Calculated properties

triclinic TiHf2SeS5 in P1, triclinic by PET-MAD-S 1.6 (machine-learned potential) (remark: doubtful: it includes the strain energy of another functional's geometry) => energy of mixing from Hf2TiSe6 and Hf2TiS6 in the R-3 structure 1.358 meV/atom